Calculated properties

MgO (100) covered by SrBi2O4 (100) / r²SCAN+rVV10 / work of separation 0.341 J m-2 / closest atomic contact across the interface 2.75 Å / interfacial dipole shift -0.269 eV